Computed values

When LaSc3InN5 (space group P3) is calculated with r2SCAN meta-GGA, the mass density is 5.59 g/cm^3, the energy relative to the most stable decomposition products is 86 meV/atom and the E_coh per atom is 5.78 eV per atom.
We ran r2SCAN meta-GGA on Hf₂VAu (space group I4/mmm, tetragonal) and found that its mass density is 13.29 g/cm^3, its energy relative to the most stable decomposition products is 139 meV/atom, its E_coh per atom is 5.41 eV per atom and its density of states at the Fermi level is 0.88 per eV per atom.
We ran r2SCAN+rVV10 on WSe₃ (space group P2₁2₁2₁, orthorhombic) and found that its mass density is 7.33 g/cm^3, its energy relative to the most stable decomposition products is 24 meV/atom and its E_coh per atom is 4.56 eV per atom.
In experiments on SrI2 (Pbca), the density is 4.41 g/cm³ and the cohesive energy is 234.3 kcal/mol (298 K). When SrI₂ (space group Pnnm, orthorhombic) is calculated with r2SCAN meta-GGA, the mass density is 3.96 g/cm^3 and the E_coh per atom is 3.38 eV per atom.
When Cu2SnO4 (space group P-1) is calculated with r2SCAN+U, the mass density is 6.20 g/cm^3.
We ran r2SCAN meta-GGA on SrScO₂ (space group Fd3̄m, cubic) and found that its mass density is 5.08 g/cm^3, its energy relative to the most stable decomposition products is 212 meV/atom, its E_coh per atom is 5.86 eV per atom and its density of states at the Fermi level is 0.30 per eV per atom.
When Rh₃F₄ (space group P1, triclinic) is calculated with r2SCAN meta-GGA, the mass density is 7.56 g/cm^3, the energy relative to the most stable decomposition products is 67 meV/atom, the E_coh per atom is 4.15 eV per atom and the density of states at the Fermi level is 0.33 per eV per atom.
When MgAlPO (space group I-4m2) is calculated with r2SCAN+rVV10, the mass density is 2.65 g/cm^3, the energy relative to the most stable decomposition products is 221 meV/atom and the E_coh per atom is 4.65 eV per atom.
We ran r2SCAN+U on Rb3LiMn2InF11 (space group P4/nmm) and found that its mass density is 4.46 g/cm^3.
We ran r2SCAN+rVV10 on BiSnGeO₅ (space group P1, triclinic) and found that its mass density is 7.99 g/cm^3, its energy relative to the most stable decomposition products is 68 meV/atom and its E_coh per atom is 4.71 eV per atom.
We ran r2SCAN meta-GGA on Al₂RuO₅ (space group C2/c, monoclinic) and found that its mass density is 5.13 g/cm^3, its energy relative to the most stable decomposition products is 76 meV/atom and its E_coh per atom is 5.90 eV per atom.
When Ta₂SbO₇ (space group Cc, monoclinic) is calculated with r2SCAN+rVV10, the mass density is 8.16 g/cm^3, the energy relative to the most stable decomposition products is 16 meV/atom and the E_coh per atom is 6.59 eV per atom.